First-principles data

4H-SiC in P6_3mc, (Al_Si + C_Si) complex, 4H polytype, charge 0, spin 1/2, on the quasi-cubic site of Si and the quasi-cubic site of Si, about C1 symmetry, nucleus: Si with 4 C at 1.87 to 1.94 Å, 1.94 Å from the atom with the most spin / hybrid DFT (HSE06) (remark: the isotropic part lacks core polarization) / weakest principal silicon-29 hyperfine coupling 25.0 MHz / middle principal silicon-29 HFC value by magnitude 31.4 MHz / ²⁹Si principal hyperfine coupling constant of largest magnitude 33.4 MHz